Simulation summary

SrMg2Sb2 (space group P-3m1)
functional: HSE06@PBE
calculated band gap: 1.48 eV

otavite (CdCO3)
functional: HSE06@PBE
calculated band gap: 4.66 eV

GaAl2P2Sb (space group I-4m2), with the lattice vectors of GaAl2P2As
functional: HSE06@PBE
calculated band gap: 1.41 eV

Li3As (space group P63/mmc), with the lattice vectors of Li3P
functional: B3LYP
calculated band gap: 1.82 eV

MgLi2 (space group Fd-3m)
functional: DFT (PBEsol)
calculated band gap: 0.00 eV

B2AlN3 (space group I-4m2)
functional: HSE06@PBE
calculated band gap: 4.58 eV

zincblende CdS
functional: rSCAN
calculated band gap: 1.41 eV
measured: band gap = 2.4 eV (sphalerite)

NaInO2 (space group R-3m), uniaxially strained by -2.25% along [0001]
functional: PBE+D3(BJ)
calculated band gap: 2.16 eV
measured: unstrained NaInO2 (R-3m): band gap = 3.9 eV (powder)

Mg3As2 (space group C2/m)
functional: HSE06@PBE
calculated band gap: 1.48 eV
measured: Mg3As2 (cubic, Ia-3): band gap = 2.6 eV

InAlP2 (space group P3m1), on the lattice of GaAlP2
functional: HSE06@PBE
calculated band gap: 2.04 eV
measured: Al0.5In0.5P (alloy, F-43m): smallest direct gap = 2.61 eV (film, 6e+17 carriers per cm³, p-type cladding layer in laser structure, photoreflectance)

GaAlN2 (space group Pmc21)
functional: r2SCAN+D3(BJ)
calculated band gap: 3.67 eV

AlBP2 (space group P3m1), under uniaxial strain of +3% in the [1-100] direction, other dimensions fixed
functional: DFT (PBE)
calculated band gap: 0.45 eV

hexagonal delafossite ScCuO2
functional: hybrid DFT (HSE06)
calculated band gap: 3.89 eV
measured: ScCuO2 (phase not stated): optical gap = 3.3 eV

HfTiC (space group Cmmm)
functional: DFT (PBEsol)
calculated band gap: 0.00 eV

MgS (space group Fm-3m), with the lattice vectors of MgSe
functional: DFT (PBEsol)
calculated band gap: 2.41 eV

YMg (space group Pm-3m), with the lattice vectors of YZn
functional: DFT (PBEsol)
calculated band gap: 0.00 eV